{"compound": "SiH3SiH2/Mo(110) with 2.3 acac nm⁻² preadsorbed", "system": "1.75 nm² cell, acac: acetylacetonate", "method": "optB88-vdW//rev-vdW-DF2", "remark": "the same calculation in rev-vdW-DF2 missed its lab check on clean surfaces; an adsorbed state may be short-lived; the layer has a lower arrangement that the search missed; the clean surface's cell may differ in width", "change in adsorption energy from the clean surface (positive if weaker) [eV]": 0.37}
{"compound": "a shorted capacitor of wurtzite Al0.67Sc0.33N (0001) on Mo(110) and under Ti-ended TiN(111)", "system": "8 cation planes thick, ordered alloy with zigzag chains of the rarer cation, bcc Mo and rock-salt TiN strained to fit the film, abrupt single-domain model, polarized toward the top interface", "method": "r2SCAN+rVV10", "remark": "the same calculation in HSE06 missed its lab check; the top electrode is strained by up to 5.6%", "electron barrier (interface that the polarization points away from) [eV]": 1.11, "electron barrier (interface that the polarization points toward) [eV]": 1.79, "hole barrier (interface that the polarization points away from) [eV]": 2.29, "hole barrier (interface that the polarization points toward) [eV]": 1.61}
{"compound": "one N atom replacing one O atom in amorphous Ga-Zn oxide (Ga:Zn atomic ratio 1:1)", "system": "at an O site originally bonded to Ga at 1.85 Å, Ga at 1.89 Å, Zn at 2.12 Å, Zn at 2.25 Å", "method": "DFT (r2SCAN)", "remark": "a learned potential made the glass; not checked against measurements, and a related check on crystals missed; the RPA puts such levels lower in energy; one site in one model", "transition level below conduction band (+1/-1) [eV]": 1.27}
{"compound": "bare bixbyite Sc2O3(111)", "system": "reaction Sc* + 3 CF3COOH(g) → Sc vacancy holding 3 H + Sc(CF3COO)3(g) at a top Sc atom (originally bonded to 5 O), 1.67 nm² cell", "method": "rev-vdW-DF2//r2SCAN+rVV10", "remark": "r2SCAN+rVV10 missed its lab check on which materials etch", "overall reaction energy per atom removed [eV]": -0.46}
{"compound": "near-interface Al-O bond (regular, non-defective) in the Al2O3/In0.5Ga0.5As(110) stack", "system": "1.8 Å into the amorphous Al2O3 from interface 1, the upper (110) face of In0.5Ga0.5As against Al2O3, total charge 0, reaction: Al-O + H2 → Al-H + H-O", "method": "DFT (r2SCAN)", "remark": "one path at one site in one model; may include a change elsewhere in the stack; not checked against measurements", "energy of the initial state relative to the neutral site alone and H2 in the gas [eV]": 0.31, "energy of the transition state relative to the neutral site alone and H2 in the gas [eV]": 1.12, "energy of the final state relative to the neutral site alone and H2 in the gas [eV]": 1.07}
{"compound": "AlN(10-10) slab, otherwise clean", "system": "reaction NH3(g) + C2H5* → NH2* + C2H6(g) (exchange with a surface group; the molecule's H atom bonds to the surface group's C atom, and the rest of the molecule stays on the surface) at a surface Al atom, a neighbouring N bears H, 1.23 nm² cell", "method": "r2SCAN+rVV10", "remark": "not checked against measurements", "adsorption energy before reaction (negative if bound) [eV]": -2.06, "reaction energy (from the separated reactants to the separated products) [eV]": -1.14, "reaction energy (from the separated reactants to the adsorbed products, before desorption) [eV]": -1.60, "desorption energy of the gaseous product [eV]": 0.46}
{"compound": "gas-phase formation of InH3 and BH2F from InH2F and BH3 via ligand exchange", "method": "PBE0-D3(BJ)//ωB97X-D3(BJ)", "remark": "not checked against measurements", "reaction enthalpy at 298 K [kJ/mol]": -75.1}
{"compound": "amorphous In2O3", "system": "In atom (bonded to 6 O; 3.95 Å from the defect) at an O vacancy (charge +2; the missing O was bonded to 3 In; nearest metals In at 2.1 Å, In at 2.2 Å, In at 2.5 Å, In at 3.4 Å and In at 3.8 Å)", "method": "HSE06 on r2SCAN geometries", "remark": "such values missed their lab check, which had only other elements; a learned potential made the glass", "quadrupole coupling C_Q of ¹¹⁵In [MHz]": 171}
{"compound": "amorphous In-Ga-Zn-O (In:Ga:Zn = 4:1:1)", "system": "O vacancy with one H 2.9 Å away (charge 0; as H on metal; the missing O was bonded to 3 In and 1 Zn; the metals nearest to the vacant site are In at 2.1 Å, In at 2.2 Å, Zn at 2.3 Å, In at 2.3 Å and In at 3.6 Å)", "method": "HSE06 on r2SCAN geometries", "remark": "not checked against measurements; a learned potential made the glass; it may ionize in a larger cell; this form is never the stable one in HSE06", "standard deviation of the whole ESR pattern from In, Ga and H hyperfine splittings [mT]": 319.4, "standard deviation of the whole ESR pattern from In, Ga and H hyperfine splittings (without the nucleus that adds most) [mT]": 56.0, "participation ratio of the spin (as a share of a cell of about 170 atoms)": 0.060}
{"compound": "antipolar Pbca phase of HfO2 with Ba and Nb substituted on 3.12% and 6.25% of the cation sites, respectively", "system": "stress-free, one quasi-random Hf29Nb2BaO64 cell", "method": "HSE06 on r2SCAN+rVV10 geometries", "remark": "not checked against measurements", "calculated band gap (counting any defect levels) [eV]": 4.22}
{"compound": "Co(0001) clean surface", "system": "reaction SiH2Cl* → SiH2* + Cl* (further dissociation; following SiH2Cl2 → SiH2Cl* + Cl*; the grafted Si is bonded to three Co of the surface), 0.84 nm² cell", "method": "r2SCAN+rVV10", "Bader charge of the reacting Co atom at the transition state [e]": 0.07, "Bader charge of the reacting Si atom at the transition state [e]": 1.62, "Bader charge of the reacting Cl atom at the transition state [e]": -0.66}
{"compound": "NHNH_ad → 2 NH_ad on Ir(100)", "method": "RPBE//rev-vdW-DF2", "remark": "not checked against measurements", "reaction energy (each species adsorbed separately) [eV]": -0.46}
{"compound": "wurtzite gallium nitride", "space_group": "No. 186", "system": "interstitial silicon, charge +2", "method": "DFT (r2SCAN)", "remark": "its structure depends on the supercell's size", "on-site force constant of Si (softest direction) [eV/Å²]": 20.4, "on-site force constant of Si (intermediate direction) [eV/Å²]": 26.6, "on-site force constant of Si (stiffest direction) [eV/Å²]": 33.1}
{"compound": "pristine Cu(111)", "system": "C atom (bonded to 3 H and C; one of 2 alike) of intact adsorbed acetylacetone (enol), coverage 1.14 per nm²", "method": "r2SCAN ΔSCF on r2SCAN+rVV10 geometries", "remark": "not checked against measurements", "core-level C 1s binding-energy shift (relative to C bonded to 3 H and C in gaseous Hacac, a mean over 2 such atoms, after adding the adsorbate-free surface's work function) [eV]": -1.19, "initial-state part of the C 1s shift (relative to C bonded to 3 H and C in gaseous Hacac, a mean over 2 such atoms, after adding the adsorbate-free surface's work function) [eV]": 0.97, "final-state (screening) part of the C 1s shift (relative to C bonded to 3 H and C in gaseous Hacac, a mean over 2 such atoms, after adding the adsorbate-free surface's work function) [eV]": -2.16}
{"compound": "splitting of surface-bound HN(CH3)2 into surface-bound N(CH3)2 and one hydrogen adatom on the nickel/silicon-terminated (010) face of NiSi (b the shortest axis, c the longest)", "method": "rev-vdW-DF2", "N-H distance in the transition state (breaking bond) [Å]": 1.48, "magnitude of the transition state's imaginary frequency (rigid slab) [cm-1]": 1123, "net Bader charge on the adsorbate in the transition state [e]": -0.65, "zero-point correction to the forward barrier [eV]": -0.21}
{"compound": "zinc-blende SiGe", "space_group": "F-43m", "system": "P on Ge's site next to a vacancy of Ge, an ordered alloy, net spin 0 μB at charge +1 and 1 μB at charge 0, in a metastable form at charge 0", "method": "hybrid DFT (HSE06)", "remark": "the same atoms are lower as another defect; such barriers missed their lab check, and real ones can be far lower", "Marcus capture barrier (electron capture at charge +1) [eV]": 0.91, "Marcus capture barrier (hole capture at charge 0) [eV]": 0.00}